First-principles data

With r2SCAN+rVV10 shifted to the HSE06 gap, we obtain for ClCs3O4Te in P-43m a refractive index at long wavelengths of 1.61, an electronic permittivity of 2.59, a refractive index at 589 nm of 1.63, a Abbe number of 41, an onset of direct absorption at 1 per μm of 5.23 eV and a computed onset above band gap of 0.32 eV.
Calculations on Zn2I3Br in Pmm2 with r2SCAN+rVV10 shifted to the HSE06 gap yield a refractive index at long wavelengths of 2.06, an electronic permittivity of 4.26, a refractive index at 589 nm of 2.14, a birefringence at long wavelengths of 0.046, a birefringence at 589 nm of 0.056 and a Abbe number of 20.
Calculations on cupric molybdate-III in P-1 with r2SCAN shifted to the HSE06 gap yield a refractive index at long wavelengths of 2.41, an electronic permittivity of 5.78, a refractive index at 589 nm of 2.53, a birefringence at long wavelengths of 0.348, a birefringence at 589 nm of 0.433 and a Abbe number of 14.
Calculations on Rb2GdYO4 in P-3m1 with r2SCAN shifted to the HSE06 gap yield a refractive index at long wavelengths of 1.84, an electronic permittivity of 3.39, a refractive index at 589 nm of 1.87, a birefringence at long wavelengths of 0.062, a birefringence at 589 nm of 0.066 and a Abbe number of 41.
With r2SCAN+rVV10 shifted to the HSE06 gap, we obtain for DySe2Tl in R-3m a refractive index at long wavelengths of 2.76, an electronic permittivity of 7.60, a refractive index at 589 nm of 3.03, a birefringence at long wavelengths of 0.098, a birefringence at 589 nm of 0.129 and an onset of direct absorption at 1 per μm of 2.79 eV.
With r2SCAN+rVV10 shifted to the HSE06 gap, we obtain for Rb3Se6U2Y in C2/m a refractive index at long wavelengths of 2.48, an electronic permittivity of 6.17, a refractive index at 589 nm of 2.17, a birefringence at long wavelengths of 0.464, a birefringence at 589 nm of 0.170 and an onset of direct absorption at 1 per μm of 1.27 eV.
With r2SCAN shifted to the HSE06 gap, we obtain for KGdBeS3 in Cmcm a refractive index at long wavelengths of 2.13, an electronic permittivity of 4.53, a refractive index at 589 nm of 2.22, a birefringence at long wavelengths of 0.123, a birefringence at 589 nm of 0.150 and a Abbe number of 18.
Calculations on elemental silicon in P21/m with r2SCAN shifted to the HSE06 gap yield a refractive index at long wavelengths of 3.36, an electronic permittivity of 11.3, a refractive index at 589 nm of 3.85, a birefringence at long wavelengths of 0.137, a birefringence at 589 nm of 0.288 and an onset of direct absorption at 1 per μm of 2.00 eV. In the lab, Si (Fd-3m) shows an electronic permittivity of 11.8 (from refractive index extrapolated to long wavelength). In the lab, Si (phase not stated) shows a refractive index of 3.418 (single crystal, at 299792 nm, at 1 THz, float-zone, high resistivity).
Calculations on La2Cu2O5 in P-1 with r2SCAN shifted to the HSE06 gap yield a refractive index at long wavelengths of 2.31, an electronic permittivity of 5.34, a refractive index at 589 nm of 2.50, a birefringence at long wavelengths of 0.204, a birefringence at 589 nm of 0.346 and an onset of direct absorption at 1 per μm of 2.71 eV.
Calculations on Ag3Br2F6Os in C2/m with r2SCAN shifted to the HSE06 gap yield a refractive index at long wavelengths of 1.93, an electronic permittivity of 3.74, a refractive index at 589 nm of 2.29, a birefringence at long wavelengths of 0.124, a birefringence at 589 nm of 0.484 and an onset of direct absorption at 1 per μm of 2.06 eV.
Calculations on ScCrNbO6 in P-31c with r2SCAN+U shifted to the HSE06 gap yield a refractive index at long wavelengths of 2.35, an electronic permittivity of 5.51, a refractive index at 589 nm of 2.61, a birefringence at long wavelengths of 0.131, a birefringence at 589 nm of 0.133 and an onset of direct absorption at 1 per μm of 2.22 eV.
Calculations on RbInSnCl4 in I4mm with r2SCAN+rVV10 shifted to the HSE06 gap yield a refractive index at long wavelengths of 2.07, an electronic permittivity of 4.28, a refractive index at 589 nm of 2.59, a birefringence at long wavelengths of 0.118, a birefringence at 589 nm of 0.724 and an onset of direct absorption at 1 per μm of 2.06 eV.
Calculations on NaO8S2V in C2/m with r2SCAN+U shifted to the HSE06 gap yield a refractive index at long wavelengths of 1.67, an electronic permittivity of 2.77, a refractive index at 589 nm of 1.69, a birefringence at long wavelengths of 0.049, a birefringence at 589 nm of 0.060 and a Abbe number of 41.
With r2SCAN+rVV10 shifted to the HSE06 gap, we obtain for AlLiSeTe in Cc a refractive index at long wavelengths of 2.31, an electronic permittivity of 5.33, a refractive index at 589 nm of 2.43, a birefringence at long wavelengths of 0.040, a birefringence at 589 nm of 0.054 and a Abbe number of 14.
Calculations on Fr3GeS3 in C2/m with r2SCAN+rVV10 shifted to the HSE06 gap yield a refractive index at long wavelengths of 2.05, an electronic permittivity of 4.19, a refractive index at 589 nm of 2.15, a birefringence at long wavelengths of 0.016, a birefringence at 589 nm of 0.059 and a Abbe number of 12.
With r2SCAN+rVV10 shifted to the HSE06 gap, we obtain for CuC6O4N8H4 in P-1 a refractive index at long wavelengths of 1.78, an electronic permittivity of 3.18, a refractive index at 589 nm of 1.82, a birefringence at long wavelengths of 0.446, a birefringence at 589 nm of 0.481 and a Abbe number of 29.
Calculations on C32H32ClN4O4Ru2 in I-4 with r2SCAN+rVV10 shifted to the HSE06 gap yield a refractive index at long wavelengths of 1.90, an electronic permittivity of 3.63, a refractive index at 589 nm of 2.02, a birefringence at long wavelengths of 0.086, a birefringence at 589 nm of 0.252 and an onset of direct absorption at 1 per μm of 2.62 eV.
With r2SCAN shifted to the HSE06 gap, we obtain for Cl12NiSc7 in R-3 a refractive index at long wavelengths of 2.61, an electronic permittivity of 6.81, a refractive index at 589 nm of 2.28, a birefringence at long wavelengths of 0.218, a birefringence at 589 nm of 0.814 and an onset of direct absorption at 1 per μm of 1.08 eV.
With r2SCAN shifted to the HSE06 gap, we obtain for GdBi2AuO6 in P2/m a refractive index at long wavelengths of 2.35, an electronic permittivity of 5.53, a refractive index at 589 nm of 2.47, a birefringence at long wavelengths of 0.185, a birefringence at 589 nm of 0.229 and an onset of direct absorption at 1 per μm of 2.60 eV.
Calculations on Ni5O15Sr6 in R32 with r2SCAN+U shifted to the HSE06 gap yield a refractive index at long wavelengths of 2.30, an electronic permittivity of 5.27, a refractive index at 589 nm of 2.50, a birefringence at long wavelengths of 0.191, a birefringence at 589 nm of 0.258 and an onset of direct absorption at 1 per μm of 2.42 eV.
Calculations on Co5CrO12 in P-1 with r2SCAN+U+rVV10 shifted to the HSE06 gap yield a refractive index at long wavelengths of 2.75, an electronic permittivity of 7.55, a refractive index at 589 nm of 3.04, a birefringence at long wavelengths of 0.681, a birefringence at 589 nm of 0.832 and an onset of direct absorption at 1 per μm of 2.46 eV.
Calculations on C30H28CuN8O6S2 in P-1 with r2SCAN+rVV10 shifted to the HSE06 gap yield a refractive index at long wavelengths of 1.81, an electronic permittivity of 3.27, a refractive index at 589 nm of 1.87, a birefringence at long wavelengths of 0.347, a birefringence at 589 nm of 0.403 and an onset of direct absorption at 1 per μm of 2.89 eV.
Calculations on NaCuPO4 in P21/c with r2SCAN shifted to the HSE06 gap yield a refractive index at long wavelengths of 1.71, an electronic permittivity of 2.94, a refractive index at 589 nm of 1.74, a birefringence at long wavelengths of 0.099, a birefringence at 589 nm of 0.119 and a Abbe number of 30.
With r2SCAN+U shifted to the HSE06 gap, we obtain for C2CeCsO6 in C2/c a refractive index at long wavelengths of 1.63, an electronic permittivity of 2.65, a refractive index at 589 nm of 1.64, a birefringence at long wavelengths of 0.092, a birefringence at 589 nm of 0.095 and a Abbe number of 67.